Within HSE06-D3//r²SCAN+rVV10, hexane adsorbed on hydroxylated α-Al2O3(0001), with 15.3 bridging OH per nm² (not dissociated, surface concentration 0.73E14 cm-2) (remark: not checked against measurements) is found to have an adsorption energy, defined as E(adsorbate/surface) − E(surface) − E(free adsorbate) of -0.67 eV. Within HSE06 on r²SCAN geometries, an O atom (bonded to 4 Zn at 1.92 to 2.03 Å) in amorphous mixed oxide of indium, gallium and zinc in the atomic proportions 1:1:4 (pristine structure from quench run 2) (remark: such values missed their lab check; a learned potential made the glass) is found to have an oxygen-17 quadrupolar coupling C_Q of 1.92 MHz. Within harmonic transition-state theory on RPBE//rev-vdW-DF2, the bond scission of adsorbed CH3CHCHCH2 that gives CH2CHCHCH2* and H* on molybdenum (110) is found to have a log10 k_fwd (s⁻¹) at 200 °C of 10.6, a log10 k_fwd (s⁻¹) at 300 °C of 11.0, a log10 k_fwd (s⁻¹) at 400 °C of 11.4 and a 300 °C reverse rate constant per site at unit coverages, log10(k/s⁻¹) of 6.6. The etch step (*O)3Sn(OH) + HF(g) + H2O(g) → (*O)3SnF + H2O(g) + H2O(g) (HF replacing OH, with H2O as the proton's relay; Sn in place of the reacting Si atom) on α-cristobalite SiO2(101) surface with 4.9 single silanols/nm² (A_cell = 1.63 nm²) was studied in r²SCAN+rVV10 (remark: the saddle covers only a later part of the step; so low a frequency is only rough), where its lower limit on the imaginary-mode frequency νi at the saddle point equals 81 cm⁻¹. Within r²SCAN+rVV10, the band of the N-H stretch of hydrogen-bonded NH bonded to two Si (2 modes per cell) at the reacting site after the step N-H* + SiMe2(NMe2)2 → N-SiMe2(NMe2)* + HNMe2 on β-Si3N4(0001) with 6.0 NH2 and 6.0 NH per nm² (1.5 nm² cell) (remark: such values missed their lab check in r2SCAN+rVV10; the product may have lower forms) is found to have an intensity-weighted band center in the harmonic approximation of 3326 cm⁻¹ and a harmonic band position after H → D exchange of 2430 cm⁻¹. Within HSE06 on r²SCAN+rVV10 geometries, a free-standing (111) film of 3 cation layers cut from cubic (Fm-3m) HfO2 (bare, held to its symmetry) (remark: not checked against measurements) is found to have a parent bulk phase energy with the monoclinic (P21/c) bulk set to zero of 237.2 meV per cation. Within transition-state theory on r²SCAN+rVV10, the reaction Hf(NMe2)4 → C8H23HfN4* + H* (by C-H scission; Hf(NMe2)4 = tetrakis(dimethylamido)hafnium) at a full inhibitor layer of acetic acid (bound by AcOH → C2H3O2* + ½ H2; 6.7 per nm²), less one molecule per cell, on clean copper (111) surface (1.48 nm² slab cell, gas phase at 10 Pa) (remark: not checked against measurements; a product has no bond to the surface, and might desorb; with estimated vibrations) is found to have a log10 of the rate constant of the reverse reaction in s⁻¹ at 250 °C of 11.8. the gas-phase dissociation ReCl3⁻ → ReCl2⁻ + Cl was studied in ωB97M-V//ωB97X-D3(BJ) (remark: not checked against measurements; a ground state's spin is unsure; the ion may have a lower form), where its dissociation energy at 0 K equals 3.39 eV. interstitial Cu in amorphous Cu50Ta50 (initial guess: largest voids, structure relaxed, mean across sites) was studied in r²SCAN (remark: not checked against measurements; a learned potential made the glass), where its E_sol (ref. bulk Cu) equals 0.53 eV and its E_sol(TS) of the lowest-barrier hop, ref. bulk Cu equals 1.45 eV. the gas-phase dissociation TiCpMe3⁻ → TiMe3 + Cp⁻ was studied in ωB97M-V//ωB97X-D3(BJ) (remark: not checked against measurements), where its dissociation energy at 0 K equals 2.66 eV. an antiparallel MgCl2/H-MoTe2 heterobilayer with AbA BaC stacking (MgCl2 on top) (atomic planes listed from the bottom, A/B/C for anions, layers strained to share one in-plane unit cell) was studied in LDA (remark: not checked against measurements), where its energy of the valence band top measured from the vacuum level above equals -5.006 eV and its conduction band minimum relative to the top vacuum level equals -3.826 eV. Within r²SCAN+rVV10, hexafluoroacetylacetone (enol) adsorbed on bare Ru(0001) (coverage 0.99 per nm², intact) is found to have an E_def(surface) of 0.25 eV, an adsorbate deformation energy of 2.55 eV, an interaction energy between the distorted adsorbate and distorted surface of -5.60 eV and a nonlocal dispersion component of E_ads of -0.92 eV. Within r²SCAN-D4//ωB97X-D3(BJ), the gas-phase EI fragmentation pathway TaF2Cl2 + e⁻ → TaFCl2 + F⁺ + 2e⁻ (remark: not checked against measurements; a ground state's spin is unsure) is found to have a thermodynamic threshold (T = 0 K) of 23.49 eV. Within r²SCAN + T-matrix and Boltzmann transport, P on O's site in bixbyite In2O3 in Ia-3 (charge +5, P relaxed off the site, like an interstitial beside a vacancy, no free-carrier scattering, 1e20 defects/cm³) (remark: this method missed its lab check on dopants that give free carriers; may not be converged in the phonon mesh; rough, as an atom is too loosely held to be harmonic) is found to have a phonon thermal conductivity at 300 K with the defect's mass mismatch but unchanged force constants of 13.4 W/mK. the reaction Ta(SiH3)Cl4(g) → Ta(SiH3)Cl3(g) + Cl(g) was studied in r²SCAN-D4//ωB97X-D3(BJ) (remark: not checked against measurements), where its dissociation energy at 0 K equals 3.98 eV. Within r²SCAN+rVV10, a CoAl/Hf0.5Zr0.5O2/CoAl capacitor (polar Pca2_1 (001) film, (110) electrodes, short-circuited) (8 cation planes thick, ordered alloy, CsCl-type CoAl strained to fit the film, abrupt single-domain model, polarization counted from cubic fluorite, polarized from bottom to top, with one O moved from the film's outermost layer into the electrode at the bottom interface, one per 79 Å², neutral cell, planes counted from the interface that the polarization points away from) (remark: not checked against measurements; the electrode is strained by up to 6.9%) is found to have a defect-induced band shift in cation layer 1 with respect to the Fermi level of 0.06 eV, a defect-induced band shift in cation layer 2 with respect to the Fermi level of 0.02 eV, a defect-induced band shift in cation layer 3 with respect to the Fermi level of 0.02 eV, a defect-induced band shift in cation layer 4 with respect to the Fermi level of 0.01 eV, a defect-induced band shift in cation layer 5 with respect to the Fermi level of 0.01 eV and a defect-induced band shift in cation layer 6 with respect to the Fermi level of 0.00 eV. the surface reaction SiH2OC(CH3)(CHC(CH3)(O))(ads) → SiHOC(CH3)(CHC(CH3)(O))(ads) + H(ads) on PtSi(011) with Si termination (b < a < c setting) was studied in harmonic transition-state theory on RPBE//rev-vdW-DF2 (remark: an earlier saddle may be higher; no saddle was found on the path), where its log10 k_fwd (s⁻¹) at 200 °C equals 13.0, its log10 k_fwd (s⁻¹) at 300 °C equals 13.1, its log10 k_fwd (s⁻¹) at 400 °C equals 13.1 and its 300 °C reverse rate constant per site at unit coverages, log10(k/s⁻¹) equals 8.0. Within scalar-relativistic CCSD(T), a pair of neutral Ti and Cu atoms in vacuum (pair energy minus the sum of the isolated-atom energies, lowest state found) (remark: not checked against measurements) is found to have a pair interaction energy at an interatomic distance of 1.1 Å of 45.38 eV and a pair interaction energy at an interatomic distance of 1.8 Å of 1.153 eV. a vacant Al site on the Al–Au-terminated (10-1) surface of the P21/m phase of AuAl (ideally cut slab, termination of lowest surface energy, bulk cell with β = 92°) was studied in r²SCAN + transition-state theory with r²SCAN vibrations (remark: this method missed its lab check on pure metals' adatoms; a lower path may exist; a lower form of the defect may exist; may depend on the cell's size; this ideal face wouldn't be stable in equilibrium), where its log10 of the defect diffusivity perpendicular to [010] in cm²/s at 300 °C equals -11.6, its log10(δD_s / cm³ s⁻¹) at 100 °C across [010], stoichiometric crystal equals -34.0, its log10(δD_s / cm³ s⁻¹) at 300 °C across [010], stoichiometric crystal equals -25.4 and its log10(δD_s / cm³ s⁻¹) at 400 °C across [010], stoichiometric crystal equals -23.0. Within r²SCAN, an O atom (bonded to 3 In and 1 Zn at 2.02 to 2.16 Å) in InGaZnO4 in a low-density amorphous state at 4.75 g/cm³ (pristine structure from quench run 6) (remark: such values missed their lab check; a learned potential made the glass; the sign means little, as η is near 1) is found to have an oxygen-17 quadrupolar coupling C_Q of 1.74 MHz and an asymmetry parameter η of the electric field gradient tensor of 0.97. Within r²SCAN+rVV10, the reaction SiH2(g) + Cl* → SiH2Cl* (insertion in a surface bond) at a surface Ge atom next to Si on Si(001)-(2×1)-Cl surface (in-plane supercell area 2.36 nm²) (remark: not checked against measurements; a structure isn't fully relaxed) is found to have an adsorption energy prior to reaction, negative for binding of -1.92 eV and a reaction energy from separated reactants to product of -3.29 eV. The reaction SiH2Cl2(g) → SiHCl2* + H* (dissociative adsorption) at the two atoms of one dimer (bare Si and bare Si) on clean Si(001) 2×1 surface, four-dimer cell (in-plane supercell area 1.18 nm²) was studied in RPBE//r²SCAN+rVV10 (remark: not checked against measurements), where its adsorption energy prior to reaction, negative for binding equals 0.09 eV and its reaction energy from separated reactants to product equals -1.61 eV. the reaction SiCl3I* → SiCl3* + I* on Si-terminated CoSi2(111) was studied in rev-vdW-DF2 (remark: this method missed its lab check), where its activation barrier relative to the adsorbed reactant equals 0.48 eV and its transition-state energy relative to the gas-phase reactant equals 0.00 eV. Within RPBE on rescaled rev-vdW-DF2 geometries, Cl in place of one Si atom 2.1 Å below the Sc-terminated ScSi(010) surface (axes c < a < b) (remark: the same calculation in rev-vdW-DF2 missed its lab check on pure metals; run without spin, though it may be magnetic; reference state: run without spin, though it may be magnetic) is found to have a solute segregation energy (zero at the corresponding site 5.4 Å deep, negative where this site is more stable) of -0.25 eV.